Calculated properties

## KLiSiF6 (P312)
r²SCAN+rVV10 results
magnetic moment per atom: 0.0 μ_B/atom